Formula & Symmetry & System & Method & Remark & E_surf [J/m2] \\
\hline
MoW2Nb & Immm & (010) slab, film thickness 6.7 Å & hybrid DFT (HSE06) & doubtful: it includes the strain energy of another functional's geometry & 3.5 \\
SnGeTe2 & Fdd2 & (100) slab, film thickness 6.5 Å & MACE-MPA-0 (machine-learned potential) & - & 0.4 \\
La2Ir2Ni & Immm & (100) surface, 4.3 Å film & DFT-PBEsol & - & 1.3 \\
Pt2CoO6 & P-31m & (11-20) slab, film thickness 10.2 Å & PET-OMat-S (machine-learned potential) & - & 1.3 \\
ScZrTe & P4/nmm & (001) surface, 7.9 Å film & DFT (r2SCAN) & - & 1.1 \\
GaInAs2 & P-4m2 & (100) slab, film thickness 14.5 Å & HISS & doubtful: it includes the strain energy of another functional's geometry & 0.7 \\
NbTi & Pm-3m & (110) slab, film thickness 9.1 Å & MACE-MPA-0 (machine-learned potential) & - & 1.6 \\
InIr4Y5 & P4/mmm & (110) slab, film thickness 7.1 Å & PET-OMAD-S (machine-learned potential) & - & 1.3 \\